r²SCAN run on orthorhombic CaMg6Zn6 intermetallic in #71 finished: electrons per atom (filled shells, Zn 3d) = 10, band centre from the Fermi level (filled shells, Zn 3d) = -7.61 eV
r2SCAN+rVV10 run on orthorhombic PrYbSe3 (praseodymium ytterbium selenide) in #63 finished: electrons per atom (filled shells, Pr 5d) = 1.8, electrons per atom (filled shells, Yb 5d) = 1.9, electrons per atom (filled shells, Yb 4f) = 13.3, band centre from the Fermi level (filled shells, Yb 4f) = -1.42 eV, electrons per atom (filled shells, Se 4p) = 4.6, band centre from the Fermi level (filled shells, Se 4p) = -1.97 eV
r2SCAN+rVV10 run on monoclinic CsRb5Br6 (cesium rubidium bromide) in #12 finished: shear modulus = 7.0 GPa, Young's modulus = 18.3 GPa, Poisson ratio = 0.30, density = 3.49 g/cm³, hydrostatic bulk modulus = 15.3 GPa, universal anisotropy index = 4.3
r²SCAN run on orthorhombic RhPt3Zn intermetallic in #63 finished: elastic constant (C11) = 320 GPa, elastic constant (C12) = 193 GPa, elastic constant (C13) = 222 GPa, elastic constant (C22) = 315 GPa, elastic constant (C23) = 193 GPa, elastic constant (C33) = 318 GPa
r2SCAN+rVV10 run on PbY2I2 in R-3m finished: distance to the next valence band = 0.00 eV
r²SCAN run on trigonal ScZr2Ru3 intermetallic in #164 finished: wavelength (dip in reflectance) = 480 nm, reflectance (dip in reflectance) = 46 %
r2SCAN+rVV10 run on triclinic C22H22N2O6 in #2 finished: distance to the next valence band = 0.23 eV
r2SCAN+rVV10 run on orthorhombic C5H6N2 in #19 finished: bulk modulus = 13 GPa
r²SCAN run on orthorhombic La5Ag2C2 (lanthanum silver carbide) in #55 finished: resistivity times mean free path along worst axis = 38.4 ×10⁻¹⁶ Ω m², spin polarisation of current = -1 %
r2SCAN+SOC run on monoclinic Sr2PaNpO8 (strontium protactinium neptunium oxide) in #10 finished: r2SCAN gap with the coupling = 1.09 eV
r2SCAN+rVV10 run on MoSb in P4/nmm finished: electrons per atom (filled shells, Mo 4d) = 5.3, band centre from the Fermi level (filled shells, Mo 4d) = -2.77 eV, electrons per atom (filled shells, Sb 5s) = 1.7, band centre from the Fermi level (filled shells, Sb 5s) = -9.20 eV, electrons per atom (filled shells, Sb 5p) = 3.1, band centre from the Fermi level (filled shells, Sb 5p) = -3.64 eV
r²SCAN run on tetragonal Ni2Fe4GeSi in #115 finished: volume = 11 Å³/atom
r²SCAN run on trigonal CuZnSb2 (copper zinc antimonide) in #164 finished: states at the Fermi level = 0.44 per eV per atom
r²SCAN run on orthorhombic LaAuZn2 intermetallic in #38 finished: theoretical band gap with spin-orbit coupling = 0.00 eV
r²SCAN run on orthorhombic K2PdBi2 intermetallic in #63 finished: r2SCAN gap without the coupling = 0.49 eV
r²SCAN run on half-Heusler SnPdHf finished: formation energy = -0.8 eV/atom
r2SCAN+rVV10 run on triclinic C10H24GaN3 in #2 finished: gap slope with pressure = 219 meV/GPa, theoretical gap slope with log volume = -2.29 eV, theoretical least direct gap slope with log volume = -2.29 eV, hydrostatic bulk modulus = 10.5 GPa
r2SCAN+rVV10 shifted to the HSE06 gap run on monoclinic C6H8O5 in #13 finished: refractive index at 589 nm (along b) = 1.57, refractive index at 589 nm (perpendicular to the bc plane) = 1.86, refractive index at 589 nm (along c) = 1.95
r2SCAN+rVV10 run on orthorhombic La2PdAs (lanthanum palladium arsenide) in #63 finished: electrons per atom (filled shells, As 4s) = 1.5, band centre from the Fermi level (filled shells, As 4s) = -10.25 eV, electrons per atom (filled shells, As 4p) = 3.7, band centre from the Fermi level (filled shells, As 4p) = -2.33 eV
r²SCAN run on orthorhombic Ni2AuAl intermetallic in #59 finished: theoretical band gap = 0.0 eV
r2SCAN+U+rVV10 shifted to the HSE06 gap run on monoclinic VCl2F in #12 finished: refractive index at 589 nm (along b) = 1.80, refractive index at 589 nm (at 45° from a) = 1.91, refractive index at 589 nm (at 29° from c) = 2.23
r²SCAN run on monoclinic titanium diantimonide (TiSb2) in #12 finished: mean Bader basin volume (Ti) = 11.7 Å³, mean Bader basin volume (Sb) = 28.4 Å³
r2SCAN+rVV10 run on monoclinic C4H8N4 in #14 finished: electrons per atom (filled shells, C 2p) = 2.7, band centre from the valence band top (filled shells, C 2p) = -4.68 eV, electrons per atom (filled shells, H 1s) = 0.6, band centre from the valence band top (filled shells, H 1s) = -4.94 eV, electrons per atom (filled shells, N 2p) = 3.5, band centre from the valence band top (filled shells, N 2p) = -3.97 eV
r2SCAN+rVV10 run on monoclinic Pb5MnS6 (lead manganese sulfide) in #12 finished: sizes of spin moments (with spin-orbit coupling, Mn) = 4.40 μB
r2SCAN+U shifted to the HSE06 gap run on monoclinic MnMgGe2O6 in #15 finished: onset of direct absorption at 1 per μm = 3.68 eV, theoretical onset above band gap = 0.90 eV, onset of direct absorption at 10 per μm = 5.22 eV, direct absorption at 589 nm = 0.00 per μm, efficiency of an ideal solar cell 0.5 μm thick by direct absorption = 1.3 %
r²SCAN run on rhombohedral Mg4AgAu3 intermetallic in #166 finished: permittivity at 633 nm (ε1) = -30, permittivity at 633 nm (ε2) = 15
r²SCAN run on tetragonal Ga3Ge (gallium germanide) in #139 finished: mean Bader basin volume (Ga) = 17.7 Å³, mean Bader basin volume (Ge) = 20.2 Å³
r²SCAN run on BaCo2P2 in I4/mmm finished: mean Bader charge (Ba) = 1.30 e, mean Bader charge (Co) = 0.15 e, mean Bader charge (P) = -0.80 e
r2SCAN+rVV10 run on hexagonal BaLa3Se4 (barium lanthanum selenide) in #194 finished: mean Bader basin volume (Ba) = 28.9 Å³, mean Bader basin volume (La) = 23.6 Å³, mean Bader basin volume (Se) = 34.5 Å³
r2SCAN+rVV10 run on monoclinic Rb2HoBiSe4 (rubidium holmium bismuth selenide) in #10 finished: electron mass (along b) = 0.20 m_e, electron mass (at 8° from a) = 0.42 m_e, electron mass (at 8° from the normal to the ab plane) = 1.5 m_e
r²SCAN run on monoclinic KV5S8 (potassium vanadium sulfide) in #8 finished: formation energy = -1.3 eV/atom
r2SCAN shifted to the HSE06 gap run on rhombohedral InTaF6 (indium tantalum fluoride) in #166 finished: onset of direct absorption at 1 per μm = 4.95 eV, theoretical onset above band gap = 0.14 eV, onset of direct absorption at 10 per μm = 5.17 eV, direct absorption at 589 nm = 0.00 per μm, efficiency of an ideal solar cell 0.5 μm thick by direct absorption = 0.0 %